Simulation summary

Calculations on the reaction CH3N(CH3)CH2CHN(CH3)CH3* → CH3N(CH3)CH2CH* + N(CH3)2* on Ni/Si-terminated NiSi(010) (axes b < a < c) with rev-vdW-DF2 (remark: not checked against measurements) yield a reaction energy (each species adsorbed separately) of -0.77 eV.

Calculations on the elementary step CH3OH* ⟶ CH2OH* + H* on a Ru(10-15) surface precovered with 4-isopropyltoluene at 0.6 nm⁻² (1.69 nm² cell, cymene: p-cymene) with r2SCAN+rVV10//rev-vdW-DF2 (remark: not checked against measurements; the search may have missed a lower arrangement of the layer) yield a reaction energy (each species adsorbed separately) of -0.71 eV.

Calculations on the reaction Nb-O + HBr → Nb-Br + H-O of one molecule with one Nb-O bond in amorphous Nb2O5 (at one 1.91 Å bond picked as typical, with the attacked Nb bonded to 5 O, and the leaving O to 2 Nb at an angle of 151° to the bond) with PBE0-D3(BJ) on r2SCAN+rVV10 geometries (remark: the same calculation in r2SCAN+rVV10 missed its lab check on reaction energies; a learned potential made the glass; other bonds change too; the search is unsure in glasses with a metal; the molecule splits at another bond first; the attacked bond doesn't fully break) yield a reaction energy (from the free gas and the empty glass, negative if favourable) of 0.18 eV.

Calculations on the ligand transfer F* + SiBr4 → Br* + SiFBr3, which hands Br to a top Al atom (originally bonded to 3 O and 3 F) on fluorinated α-Al2O3(0001) with 15.3 F/nm² (surface area of 1.37 nm² per cell) with HSE06-D3(BJ)//r2SCAN+rVV10 (remark: not checked against measurements; a surface atom is also pulled from its site; the product has a lower form) yield a reaction energy (from the separated reactants to the separated products) of 2.28 eV and a desorption energy of the gaseous product of 0.54 eV.

With r2SCAN+rVV10, we obtain for the reaction Si-N + H2S → Si-SH + H-N of one molecule with one Si-N bond in amorphous Si2N2O network (lowest value found among bonds of this type) (remark: this method missed its lab check on reaction energies; a learned potential made the glass) a reaction energy (from the free gas and the empty glass, negative if favourable) of -0.77 eV.

Calculations on CF2C(O)CHC(CF3)O loss from adsorbed Cu(CF2C(O)CHC(CF3)O) to give Cu* + CF2C(O)CHC(CF3)O* on Al/Cu-terminated η2-CuAl(001) (b < c < a setting) with r2SCAN+rVV10//rev-vdW-DF2 (remark: this method puts whole depositions too far uphill) yield a reaction energy (each species adsorbed separately) of 0.01 eV.

With RPBE//rev-vdW-DF2, we obtain for the reaction AlClI3* → AlClI2* + I* on Al-terminated NiAl(100) (remark: this method puts whole depositions too far uphill; an adsorbate has partly split) a reaction energy (each species adsorbed separately) of -0.47 eV.

Calculations on the reaction (Cp)* → cyclo[CCHCHCHCH]* + H* on Mo/Si-terminated tetragonal MoSi2(110) with optB88-vdW//rev-vdW-DF2 (remark: not checked against measurements) yield a reaction energy (each species adsorbed separately) of -0.03 eV.